First-principles data

Within DFT-r2SCAN, wolframite-type NiMoO4 (P2/c) (-3% biaxial strain in the (001) plane, other dimensions held) (remark: not the ground state) is found to have a total magnetic moment per atom of 0.33 μB/atom.
CsLiTe (P4/nmm) was studied in DFT-PBEsol, where its elastic constant C13 equals 11.51 GPa, its elastic constant C33 equals 26.80 GPa, its elastic constant C44 equals 6.68 GPa, its νH equals 0.263, its longitudinal wave velocity of the polycrystalline aggregate equals 2.632 km/s and its transverse acoustic velocity vT in polycrystalline form equals 1.492 km/s.
Within DFT-PBEsol, Pb4SSe3 (P4/mmm) is found to have an E_f of -0.54 eV per atom.
Zr2AuAl2 (P4/mbm) was studied in DFT-HSE06, where its density of states N(E) averaged over approximately EF ± 0.2 eV equals 0.229 states/eV per atom.
ordered In0.25Al0.75P0.75As0.25 (Pmm2) (under 4.5 GPa) was studied in DFT-HSE06, where its computed VBM–CBM gap equals 2.04 eV.
Within r²SCAN+D3(BJ)-ATM, ordered MoS0.5SeTe0.5 (R3m) is found to have a directionally averaged hole effective mass (harmonic mean) of 0.982 m0.
BaSr3Zn2 (P4mm) was studied in r²SCAN+SOC, where its E_f equals -0.14 eV per atom.
CoMoN2 (P6_3/mmc) was studied in DFT-PBEsol, where its transverse acoustic velocity vT in polycrystalline form equals 3.748 km/s and its θD from the mean sound velocity equals 594.8 K.